First-principles data

[PBE+D3(BJ)] ZrSnSe2S2 (P2/m) (remark: doubtful): D(E) averaged from about 0.4 eV below to about 0.4 eV above EF = 0.194 states/eV per atom
[r2SCAN+rVV10] orthorhombic Cu3AsS4 (Pmn21, #31), substitutional Co impurity at the Cu site (Co_Cu) (site 1 of 2), 1 out of 12: M_tot per cell = 2.095 Bohr magnetons, largest on-site spin moment = 2.037 Bohr magnetons
[BLYP] Hf3SiO8 (Cmmm), (100) surface, 9.9 Å film: valence band maximum below the vacuum level = 6.2 eV
[GGA-PBEsol] half-Heusler ScNiSb (F-43m), (110) surface, 14.9 Å film: mean nearest-neighbour distance = 2.554 angstrom, film thickness t from the outermost nuclear positions = 13.03 angstrom, smallest interatomic separation = 2.407 angstrom
[GGA-PBEsol] tetragonal ordered Hf0.5Ti0.5O2 (P-421m, #113), substitutional Zr impurity at the Hf site (Zr_Hf), 1 out of 4: lattice constant a = 4.708 angstrom, unit-cell parameter c = 6.161 angstrom, doped-site bond distance d_avg, averaged over the 6 nearest neighbours = 2.083 angstrom, ΔV_atom/V_atom = 0.403 %
[GGA-PBEsol] hexagonal Y3FeCu (P63/m, #176): D(E) averaged from about 0.4 eV below to about 0.4 eV above EF = 1.095 states/eV per atom, spin polarization ratio near the Fermi energy = -11.85 %, largest on-site spin moment = 0.883 Bohr magnetons, alloy formation enthalpy from the P63/m parent compounds Y3Cu2 and Y3Fe2 = 31.03 meV atom⁻¹
[LDA] SnGe (Fmmm), Zn substituting for Ge, under +3% of biaxial strain in the (001) plane, 10% Zn: D(E) averaged from about 0.4 eV below to about 0.4 eV above EF = 0.423 states/eV per atom
[GGA-PBEsol] monoclinic Co2Pt3Ni (C2/m, #12), (100)-oriented surface, 6.5 Å slab: workfunction = 5.5 eV
[GGA-PBEsol] cubic ordered BeTe0.75Se0.25 (P-43m, #215): crystallographic density Dx = 4.992 g/cm3, mean nearest-neighbour distance = 2.328 angstrom, lattice constant a = 5.491 angstrom, mean Te–neighbor distance (4 nearest neighbors) = 2.414 angstrom, mean Se–neighbor distance (4 nearest neighbors) = 2.276 angstrom
[GGA-PBEsol] orthorhombic NiGe, (001)-oriented surface, 8.6 Å slab: workfunction = 4.6 eV
[GGA-PBEsol] FePt, (110) film, about 8 Å thick, with Co for the outermost Fe: mean nearest-neighbour distance = 2.538 angstrom, out-of-plane distance between the outermost atoms = 5.590 angstrom, distance from a substituted site to the nearest host atom in the film = 2.520 angstrom
[GGA-PBEsol] rhombohedral Fe3Ni2 (R-3m, #166): D(E) averaged from about 0.2 eV below to about 0.2 eV above EF = 1.149 states/eV per atom, spin polarization ratio near the Fermi energy = -69.77 %, largest on-site spin moment = 2.667 Bohr magnetons; vs experiment: Fe0.6Ni0.4 (alloy, Fm-3m): ordered moment = 2.44 μB (polycrystal, for Fe, 298 K, disordered, neutron scattering)
[GGA-PBE] TaNbSe2Te2, freestanding sheet (remark: doubtful): workfunction = 5.1 eV
[GGA-PBE] trigonal Mg4GeSiO8 (P3m1, #156), neutral vacancy on the Mg sublattice (V_Mg) (site 1 of 2), periodic cell with 28 atoms: average outward breathing displacement of the defect's nearest neighbours = 0.142 angstrom, largest displacement of a host atom = 0.170 angstrom
[HSE06@PBE] BiAsO4 (I41/a), (001) surface, 8.9 Å film: CBM depth below vacuum = 4.4 eV
[GGA-PBE] hexagonal Li2AuP (P63/mmc, #194), (0001)-oriented surface, 7.8 Å slab: mean nearest-neighbour distance = 2.515 angstrom, film thickness t from the outermost nuclear positions = 6.295 angstrom, smallest interatomic separation = 2.479 angstrom